Computed values

| crystal | case | functional | remark | result |
|---|---|---|---|---|
| gas-phase reaction BF2Cl → BFCl + F | - | r2SCAN-D4//PBE0-D3(BJ) | not checked against measurements | bond dissociation energy at 298 K (as an enthalpy) 684.6 kJ mol⁻¹ |
| COS bound to hydroxylated monoclinic HfO2(-111), areal OH densities: terminal 2.3/nm², bridging 2.3/nm² | coverage 0.76 per nm², reacted: CHSO2 (with OH from the surface, on Hf) | HSE06-D3//r2SCAN+rVV10 | not checked against measurements; other products may be lower | E_ads for reactive adsorption from the gas phase (negative if exothermic) -1.01 eV |
| underdense amorphous InGaZnO4 of density 5.53 g/cm³ | Zn atom (bonded to 4 O at 1.96 to 2.03 Å), sample 5, generated by quenching, no defect introduced | DFT (r2SCAN) | such values missed their lab check; a learned potential made the glass | ⁶⁷Zn quadrupolar coupling constant C_Q 14.4 MHz; electric-field-gradient (EFG) asymmetry η 0.53 |
| Al2O3 (amorphous, 7.2 surface OH per nm²) | intact adsorbed SiMeCl3, adsorbed at a surface density of 0.90 × 10¹⁴ per cm² | r2SCAN on r2SCAN+rVV10 geometries | one small patch, and a learned potential made the glass; the surface is metastable, as it has a lower form; at best metastable, as a reacted form is lower; a bond of the surface opens | adsorbate-induced VL shift vs. the surface before adsorption 0.45 eV |